DFT results

crystal; space group; case; theory; result
orthorhombic Cu5La2Ni5; Amm2; -; PET-OMat-S (machine-learned potential); "Voigt–Reuss–Hill shear modulus 48.66 GPa; E_VRH 128.0 GPa"
Ga2AlP2As; P3m1; on the lattice of In2AlP2As; DFT-PBE; "Voigt–Reuss–Hill shear modulus 37.09 GPa; E_VRH 80.14 GPa; single-crystal elastic constant C11 85.47 GPa; single-crystal elastic constant C12 8.56 GPa; single-crystal elastic constant C13 2.79 GPa; single-crystal elastic constant C33 87.39 GPa"